Calculated properties

| Formula | Symmetry | Case | Method | Remark | Result |
|---|---|---|---|---|---|
| vacuum-separated Hf₀.₅Zr₀.₅O₂ (001) slab containing 6 cation planes and constructed from the non-centrosymmetric orthorhombic structure (space group Pca2_1) | - | polar axis c, Hf and Zr in alternate planes, 1×2 cell, with 2 × (OH⁻ added on the positive face and H⁺ added on the negative face), doped with 2 La for Hf and 1 O vacancy per 53 Å² cell, dopants in the outermost cation layer at the polarization's positive face | one-shot HSE06 on r2SCAN+rVV10 orbitals and geometries | not checked against measurements; includes a lasting rearrangement of the host; sensitive to the arrangement of H; the k-mesh can miss a band edge | ionization potential of the positively poled surface 6.80 eV; IE of the P⁻ face 6.19 eV; χ (P⁺ surface) 1.93 eV; electron affinity (negative polarization face) 1.31 eV; calculated energy gap (counting any surface states) 4.87 eV |
| low-density amorphous InGaZnO₄ (5.24 g/cm³) | - | Zn atom (neighbours O at 1.91, 1.93 and 2.08 Å; H at 1.61 Å; nearest metal Zn at 2.83 Å; 1.61 Å from the defect) at interstitial H (charge -1; as H on metal; nearest metals Zn at 1.6 Å, Zn at 1.7 Å, Ga at 3.0 Å, In at 3.1 Å and Zn at 3.1 Å) | LAK on r2SCAN geometries | such values missed their lab check; a learned potential made the glass; usually not the lowest form at this charge; includes a lasting rearrangement of the glass | QCC C_Q for Zn-67 22.2 MHz; asymmetry parameter of the nuclear quadrupole interaction 0.15 |
| diamond cubic Si | Fd-3m | interstitial As, charge 0, spin 1/2, about Cs symmetry, nucleus: Si with 4 Si at 2.36 Å, 5.29 Å from the atom with the most spin, mean of 2 alike | r2SCAN on HSE06 geometries | - | Voronoi spin population of the atom 0.010 electrons |
| a-HfO₂ (6.7 OH/nm²) | - | reaction [C5H7O2]* + MoCl5 → Cl* + [C5H7O2]MoCl4* at a full inhibitor layer of acetylacetone (enol) (bound by Hacac + OH* → C5H7O2* + H2O; 3.3 per nm²), less one molecule per cell,, 1.19 nm² supercell | r2SCAN+rVV10 | its electronic state is in doubt; one patch of a glass that a learned potential made | reacting Mo···O separation at the transition state 2.00 Å; reacting Cl···Hf separation at the transition state 2.85 Å; reacting Mo···Cl separation at the transition state 3.76 Å |
| GaN | - | Ga-site vacancy, charge 0, spin 3/2, about C3v symmetry, nucleus: Ga with 4 N at 1.92 to 1.95 Å, 1.92 Å from the atom with the most spin, mean of 3 alike | HSE06 | the isotropic part lacks core polarization | gallium-69 hyperfine parameter along the principal axis of weakest coupling -27.4 MHz; middle principal value of A(⁶⁹Ga) by magnitude -30.2 MHz; ⁶⁹Ga A-tensor eigenvalue of largest magnitude -30.6 MHz |
| added Mg atom in a-Ti₄₂Si₈N₅₀ | - | starting positions at the largest voids, after relaxation, mean over sites | r2SCAN | this method missed its lab check; a learned potential made the glass; single hops understate the barrier to diffusion | smallest single-jump activation barrier 1.49 eV; formation energy of the saddle-point configuration of the lowest-barrier hop, with μ_Mg = E(bulk Mg) 0.94 eV |
| gaseous Mo(OH)2 | - | name: dihydroxomolybdenum | ωB97M-V without VV10//ωB97X-D3(BJ) | not checked against measurements | rotationally averaged electronic polarisability in the static limit 8.55 Å3 |
| surface of amorphous Al₂O₃, initially clean, on which O atoms at an areal density of 2.7 nm⁻² have each been replaced with 2 F | - | removal of one surface atom as AlF3(g), 1.11 nm² surface cell | rev-vdW-DF2//r2SCAN+rVV10 | not checked against measurements; a rebuilt layer, which a real surface needn't reach; an upper bound; one patch of a glass that a learned potential made; the slab may be too thin | energy cost of removal at the easiest site found, with any ligands abstracted from the surface 4.65 eV |
| surface decomposition of SiH₂Br₂* to SiH₂Br* + Br* on the Si termination of tetragonal-phase MoSi₂(112) | - | - | rev-vdW-DF2 | not checked against measurements | reaction energy for separately adsorbed reactants and products -1.27 eV |
| layer of atomic O on the Si-terminated NiSi2(111) surface | - | oxygen coverage 5.9 nm⁻² | RPBE on rescaled rev-vdW-DF2 geometries | the same calculation in rev-vdW-DF2 missed its lab check on pure metals; the layer reconstructs the surface, and other reconstructions may be lower; metastable, as a structure with a displaced host atom lies lower | mean adsorption energy per O atom (O taken from gaseous H2O minus H2, negative if exothermic) -0.11 eV |
| amorphous Ga-Zn oxide (Ga:Zn = 1:2) | - | O atom (bonded to 1 Ga and 3 Zn at 1.84 to 2.14 Å), defect-free, quenched sample 1 | HSE06 on r2SCAN geometries | such values missed their lab check; a learned potential made the glass | ¹⁷O NMR quadrupolar coupling parameter C_Q 3.26 MHz |
| gaseous Al(OMe) | - | name: methoxoaluminium | ωB97M-V//ωB97X-D3(BJ) | - | E(cation, optimized) − E(cation, neutral geometry) -0.14 eV |
| the reaction Nb(CH3)2Cl2* → Nb(CH3)2Cl* + Cl* on Si-terminated NbSi2(10-12) | - | - | rev-vdW-DF2 | this method puts whole depositions too far uphill; the surface itself rearranges | reaction energy for separately adsorbed reactants and products -0.37 eV |
| Th segregated to the coincidence interface between Ir(111) and Ti(0001) | - | one impurity atom per 1.02 nm², near-coincidence match of 16:13 surface cells, in-plane rotation 13.9°, misfit accommodated by straining the titanium 2.7% and 2.7% | RPBE | the same calculation in r2SCAN missed its lab check; an idealized interface, with no sites tried inside the Ti; the interface's composition is only metastable; a lower structure may exist; the conductor would break within itself first | Rice-Wang strengthening energy per solute atom (positive = strengthening, negative = embrittling), solute remaining on the Ti surface 0.53 eV |
| Ca-doped, O-deficient Pca2_1 ZrO₂ with Ca on 3.12% of cation sites and O vacancies on 1.56% (charge-compensating) plus 3.12% (uncompensated) of the O sites | - | fully relaxed, single Zr₃₁CaO₆₁ SQS | r2SCAN+rVV10 | not checked against measurements | calculated energy gap (counting any defect levels) 1.48 eV |
| Mg-doped polar orthorhombic ZrO₂ (Pca2₁) with Mg on 3.12% of cation sites and charge-compensating vacancies on 1.56% of O sites | - | (001) layer under equibiaxial strain of -2%, one Zr₃₁MgO₆₃ special quasi-random cell, domain-wall-free polarization reversal through the tetragonal phase | r2SCAN | not checked against measurements | energy barrier for polarization reversal 33.8 meV per formula unit; E_reversed − E_initial (dopants fixed in place) 9.7 meV per formula unit; switched charge density along c divided by two (Ps) 54.3 μC/cm² |
| a-SiO₂ (4.1 OH/nm²) | - | reaction O-H* + Ru(EtCp)2 → O-Ru(EtCp)* + EtCpH (Ru(EtCp)2 = bis(ethylcyclopentadienyl)ruthenium) at a full inhibitor layer of pivalic acid (bound by tBuCOOH + OH* → C5H9O2* + H2O; 2.8 per nm²), 1.45 nm² supercell | r2SCAN+rVV10 | one patch of a glass that a learned potential made; the slab has a lower form | net Bader charge of the reacting O atom at the TS -1.47 e; net Bader charge of the reacting H atom at the TS 0.42 e; net Bader charge of the reacting Ru atom at the TS 0.80 e; net Bader charge of the reacting C atom at the TS -0.19 e |
| OZn | - | N–F complex (N_O–F_O), charge +1, spin 1/2, about Cs symmetry, nucleus: O with 4 Zn at 1.92 to 1.99 Å, 3.24 Å from the atom with the most spin, mean of 2 alike | HSE06 | - | a_iso(¹⁷O) -1.31 MHz; anisotropic ¹⁷O hyperfine coupling constant b (A∥ = a + 2b) -2.29 MHz; ¹⁷O quadrupole coupling constant -0.58 MHz; nuclear quadrupole coupling asymmetry η 0.57; Voronoi spin population of the atom 0.010 electrons; integrated p spin density inside the atomic PAW sphere 0.010 electrons |
| gaseous Mo(NtBu)(OH)2 | - | name: (tert-butylimido)dihydroxomolybdenum | binary-encounter-Bethe (BEB) theory on Hartree-Fock orbitals with an ωB97M-V threshold | not checked against measurements; Hartree-Fock's electronic state may differ from DFT's; a ground state's spin is unsure | total electron ionization (EI) cross-section maximum 20.8 Å²; position of the maximum in the electron ionisation cross-section 80 eV |
| gas-phase dissociative electron attachment e⁻ + Ru(CO)2(CNMe) → Ru(CO)(CNMe)⁻ + CO | - | CNMe: methyl isocyanide | B2GP-PLYP-D3(BJ)//ωB97X-D3(BJ) | not checked against measurements | thermochemical threshold at 0 K 0.79 eV |
| Ag | Fm-3m | intrinsic stacking fault on (111), under 3% compressive strain along the plane's normal, counting the work against that constant stress | PBEsol on r2SCAN geometries | not checked against measurements | fault energy per unit area 35.6 mJ/m² |
| the gas-phase dissociative ionization e⁻ + SiHClBr2 → SiHBr2 + Cl⁺ + 2 e⁻ | - | - | r2SCAN-D4//ωB97X-D3(BJ) | not checked against measurements | thermochemical threshold at 0 K 17.52 eV |
| gas-phase reaction HfCp2Cl2 + Si(OH)2(OSiH3)2 → Hf(OSi(OH)(OSiH3)2)CpCl2 + CpH | - | second reactant: a molecular model of a geminal silanol; surface modeled: silica | ωB97M-V//ωB97X-D3(BJ) | - | transmission coefficient κ (Eckart tunneling, highest TS, 100 °C) 3; transmission coefficient κ (Eckart tunneling, highest TS, 200 °C) 1.9; transmission coefficient κ (Eckart tunneling, highest TS, 300 °C) 1.6; transmission coefficient κ (Eckart tunneling, highest TS, 400 °C) 1.4 |
| amorphous In-Ga-Zn oxide (In:Ga:Zn = 4:1:1) | - | Zn atom (neighbours O at 1.90, 1.97 and 2.01 Å; H at 1.65 Å; nearest metal Ga at 2.89 Å; 1.65 Å from the defect) at interstitial H (charge -1; as H on metal; nearest metals Zn at 1.7 Å, Ga at 1.7 Å, Zn at 2.3 Å, Zn at 2.7 Å and Ga at 3.1 Å) | r2SCAN ΔSCF | not checked against measurements; a learned potential made the glass; usually not the lowest form at this charge; without the cell's charged background, about 0.2 eV higher per unit of positive charge | Zn 2p core-level binding energy shift relative to the Zn average in the defect-free film 0.09 eV |